{"compound": "the gas-phase oxidative addition PtCl2(CO)2 + GeH4 → PtH(GeH3)Cl2(CO)2", "method": "ωB97X-D3(BJ)", "charge on the platinum centre in the product by Hirshfeld partitioning [e]": 0.34}